At the PBEsol level, La substituting for Zr in Zr2Si (I4/mcm) (1 in 16) shows a substitution energy of 1.65 eV.
According to r2SCAN+rVV10, an As substitutional on N in manganese gold nitride Mn3AuN (Pm-3m) (1 of 8 replaced) (remark: not the ground state) has a substitution energy of 4.96 eV.
At the HSE06 level, a P substitutional on Te in ordered HgS0.5Te0.5 (P-4m2) (1 of 8 replaced) (remark: doubtful: it includes the strain energy of another functional's geometry) shows a substitution energy of 1.46 eV.
According to HSE06, a Hf substitutional on Zr in intermetallic ZrAuIn (P6_3mc) (1 of 12 replaced) (remark: doubtful: it includes the strain energy of another functional's geometry) has a substitution energy of 0.34 eV.